DFT results

Calculations on Bi at the Σ7 (321)[-111] symmetric tilt grain boundary in bcc Mo (most stable site, one solute atom per 0.93 nm²) with DFT-r2SCAN yield a nearest Mo neighbor distance of the Bi solute of 2.78 Å, a Bader charge of solute Bi of -0.28 e and a Voronoi polyhedral volume of the Bi solute atom of 20.0 Å^3.